Crystal	Space group	Case	Functional	Remark	Result
high tridymite (SiO<sub>2</sub>)	-	+1.2% shear deformation between [1-100] and [0001]	GLLB-SC	doubtful	hole conductivity effective mass (directional harmonic mean) 1.770 m_0
CdAl<sub>4</sub>Sb<sub>4</sub>Se	R3m	uniaxial ε_[11-20] = +2.4%, ε<sub>⊥</sub> = 0	DFT (LDA)	-	hole conductivity effective mass (directional harmonic mean) 0.167 m_0
rhombohedral CsIrS2	R3m	-	DFT-PBEsol	-	hole conductivity effective mass (directional harmonic mean) 0.874 m_0; Hill-averaged shear modulus G<sub>H</sub> 41.93 GPa; VRH Young's modulus 106.6 GPa; C<sub>11</sub> 164.2 GPa; C<sub>12</sub> 57.48 GPa
TiSiO<sub>4</sub>	P2<sub>1</sub>	-	DFT-r2SCAN	doubtful	hole conductivity effective mass (directional harmonic mean) 2.887 m_0
C<sub>6</sub>H<sub>14</sub>F<sub>2</sub>N<sub>2</sub>O<sub>10</sub>Sn<sub>2</sub>	P-1	-	rev-vdW-DF2	doubtful	hole conductivity effective mass (directional harmonic mean) 2.720 m_0
Au<sub>3</sub>NbS<sub>2</sub>Se<sub>2</sub>	Cmm2	-	vdW-DF-C09	-	hole conductivity effective mass (directional harmonic mean) 0.548 m_0
PbCd2SeTe2	P3m1	at 1 GPa	SCAN+rVV10	-	hole conductivity effective mass (directional harmonic mean) 0.322 m_0
MgPbP<sub>2</sub>	I-42d	under uniaxial strain of +1.6% in the [001] direction	GAM	-	hole conductivity effective mass (directional harmonic mean) 0.228 m_0; optical transition energy (median) 2.797 eV; energy relative to the unstrained structure 0.989 meV per atom; uniaxial normal stress (compression negative) 0.772 GPa
Sr<sub>2</sub>Nb<sub>2</sub>O<sub>7</sub>	Cmc2<sub>1</sub>	(001)-plane biaxial strain: -4.5%, cell clamped out of plane	DFT-PBEsol	doubtful	hole conductivity effective mass (directional harmonic mean) 2.172 m_0
C<sub>8</sub>H<sub>20</sub>Cu<sub>2</sub>I<sub>2</sub>N<sub>4</sub>S<sub>4</sub>	P-1	at p = 2 GPa	rVV10	doubtful	hole conductivity effective mass (directional harmonic mean) 4.211 m_0
C<sub>4</sub>H<sub>6</sub>N<sub>6</sub>O<sub>3</sub>	C2/c	-	r2SCAN+D3(BJ)-ATM	doubtful	hole conductivity effective mass (directional harmonic mean) 4.915 m_0
TePCl	P3m1	-	GLLB-SC	-	hole conductivity effective mass (directional harmonic mean) 0.981 m_0
Li8SnSiO8	Amm2	-	DFT-HSE06	doubtful	hole conductivity effective mass (directional harmonic mean) 2.163 m_0
thortveitite-type Mg<sub>2</sub>As<sub>2</sub>O<sub>7</sub>	C2/m	under uniaxial strain of +2% in the [010] direction	r2SCAN+rVV10	-	hole conductivity effective mass (directional harmonic mean) 1.404 m_0; optical transition energy (median) 11.16 eV; energy relative to the unstrained structure 1.423 meV per atom; uniaxial normal stress (compression negative) 2.227 GPa
Mg2Be4Se3Te3	P3m1	on the lattice of Cd2Be4Se3Te3	DFT-PBEsol	-	hole conductivity effective mass (directional harmonic mean) 0.443 m_0
C4MnNS5	C2/c	at 1 GPa	DFT (LDA)	-	hole conductivity effective mass (directional harmonic mean) 1.393 m_0
HfO<sub>2</sub>	Pa-3	-	vdW-DF	doubtful	hole conductivity effective mass (directional harmonic mean) 1.264 m_0
Pb<sub>5</sub>HgS<sub>6</sub>	C2/m	(001)-plane biaxial strain: +1.6%, cell clamped out of plane	DFT-PBEsol	-	hole conductivity effective mass (directional harmonic mean) 0.332 m_0; energy relative to the unstrained structure 4.602 meV per atom; mean in-plane stress σ<sub>∥</sub> (positive = tensile) 1.939 GPa
Lu<sub>2</sub>Pt<sub>2</sub>O<sub>7</sub>	Fd-3m	biaxially strained by -1.2% in the (111) plane	DFT-PBEsol	-	hole conductivity effective mass (directional harmonic mean) 1.334 m_0; optical transition energy (median) 5.521 eV; energy relative to the unstrained structure 4.380 meV per atom; mean in-plane stress σ<sub>∥</sub> (positive = tensile) -4.853 GPa
C<sub>10</sub>H<sub>15</sub>N<sub>3</sub>O<sub>8</sub>	P1	at p = 4 GPa	rVV10	doubtful	hole conductivity effective mass (directional harmonic mean) 5.526 m_0
Ba<sub>3</sub>Mg<sub>4</sub>Zn<sub>2</sub>Sb<sub>6</sub>	P31m	-	DFT-PBEsol	-	hole conductivity effective mass (directional harmonic mean) 0.175 m_0
K<sub>3</sub>AlP<sub>2</sub>	C2/c	-	DFT-PBEsol	-	hole conductivity effective mass (directional harmonic mean) 1.846 m_0; Hill-averaged shear modulus G<sub>H</sub> 4.08 GPa; VRH Young's modulus 11.24 GPa; Poisson's ratio ν<sub>H</sub> in the Hill approximation 0.377; longitudinal wave speed c<sub>L</sub> in a polycrystal 3.626 km/s
Au<sub>2</sub>TiF<sub>6</sub>	P-31m	-	DFT-PBEsol	doubtful	hole conductivity effective mass (directional harmonic mean) 2.692 m_0
CsPH	P1	-	BEEF-vdW	-	hole conductivity effective mass (directional harmonic mean) 3.069 m_0